Simulation summary

Calculations on the etch step *Ga + *OH + HCl(g) → *Ga-Cl + H2O(g) (HCl turning OH into H2O; once the site has reacted with 1 HCl) on β-Ga$_{2}$O$_{3}$(010) (clean surface) (1.37 nm² cell) with HSE06-D3(BJ)//r2SCAN+rVV10 (remark: the surface is metastable, as it has a lower form) yield an E$_{LUMO}$ − E$_{vac}$ of the slab (after the step, any gaseous product desorbed) of -4.53 eV.
Calculations on the reaction Si-H* + BEt3 → Si-BEt2* + C2H6 (ligand exchange on a hydrogen-ended surface) on H-terminated Si(100)-(2×1) with one H per dimer atom (1.18 nm² cell) with r2SCAN+rVV10 (remark: its k-points omit Γ, so the gap may be too wide) yield a vacuum-referenced LUMO level of the slab after the step and desorption of any gaseous product of -3.25 eV.
Calculations on the reaction O-H* + GeMe4 → O-GeMe3* + CH4 (first ligand exchange) on hydroxylated α-Al$_{2}$O$_{3}$(0001) surface with 15.3 nm⁻² of bridging OH (1.37 nm² cell) with HSE06-D3(BJ)//r2SCAN+rVV10 yield a vacuum-referenced LUMO level of the slab after the step and desorption of any gaseous product of -0.70 eV.
Calculations on the etch step (*Ge)2(*GeF)GeF + H2O(g) → (*Ge)2(*GeF)Ge(OH) + HF(g) (H2O replacing F) on F-terminated Ge(100)-(2×1) (one F per dimer atom) (1.28 nm² cell) with HSE06-D3(BJ)//r2SCAN+rVV10 (remark: its k-points omit Γ, so the gap may be too wide) yield an E$_{LUMO}$ − E$_{vac}$ of the slab (after the step, any gaseous product desorbed) of -5.48 eV.
Calculations on the reaction O-H* + WF6 → O-WF5* + HF (first ligand exchange) on β-phase Si$_{3}$N$_{4}$(0001) at coverages of 6.0 OH nm⁻² and 6.0 NH nm⁻² (1.50 nm² cell) with HSE06-D3(BJ)//r2SCAN+rVV10 (remark: one edge is a state of the slab's back) yield a vacuum-referenced LUMO level of the slab after the step and desorption of any gaseous product of -5.01 eV.
Calculations on the reaction CH3* + H* → CH4(g) (recombinative desorption) at facing atoms of two dimer rows (Si-CH3 and Ge-H) on otherwise clean 2×1-reconstructed Si(001) surface (2.36 nm² cell) with r2SCAN+rVV10 (remark: a bare dimer is flat rather than buckled in some state; its k-points omit Γ, so the gap may be too wide) yield a vacuum-referenced LUMO level of the slab after the step and desorption of any gaseous product of -4.75 eV.
With HSE06-D3(BJ)//r2SCAN+rVV10, we obtain for the reaction O-Ti(OEt)3* + H → O-Ti(OEt)2* + EtOH (ligand's removal by a hydrogen atom; following O-H* + Ti(OEt)4 → O-Ti(OEt)3* + EtOH; the grafted Ti is bonded to one O of the surface) on α-cristobalite SiO2(101) with 4.9 single silanols per nm² (1.63 nm² cell) a vacuum-referenced LUMO level of the slab after the step and desorption of any gaseous product of -1.26 eV.
With HSE06-D3(BJ)//r2SCAN+rVV10, we obtain for the etch step (*Si)3CH + NF2(g) → (*Si)3C• + NHF2(g) (NF2• taking H) on hydrogen-terminated 4H-SiC(000-1) with one C-H bond per top-layer C atom (0.98 nm² cell) (remark: on the hexagonally stacked one of this polytype's two terraces) an E$_{LUMO}$ − E$_{vac}$ of the slab (after the step, any gaseous product desorbed) of -2.72 eV.
With HSE06-D3(BJ)//r2SCAN+rVV10, we obtain for the reaction B(C2H5)3(g) + H* → B(C2H5)2* + C2H6(g) (exchange with a surface group; the molecule's C atom bonds to the surface group's H atom, and the rest of the molecule stays on the surface) at a surface Al atom on H-covered AlN(0001) (H on three top atoms in four, 1.00 nm² cell) (remark: its k-points omit Γ, so the gap may be too wide) a vacuum-referenced LUMO level of the slab after the step and desorption of any gaseous product of -2.84 eV.
Calculations on the etch step *YF3 + *O + HF(g) + H2O(g) → *YF3-F + *O-H + H2O(g) (HF splitting its H-F bond over YF3 and O, with H2O as the proton's relay) on fluorinated bixbyite Y$_{2}$O$_{3}$(111), with 9.3 F per nm² (1.94 nm² cell) with HSE06-D3(BJ)//r2SCAN+rVV10 (remark: one edge is a state of the slab's back; the surface has many forms, and lower ones may exist) yield an E$_{LUMO}$ − E$_{vac}$ of the slab (after the step, any gaseous product desorbed) of -2.40 eV.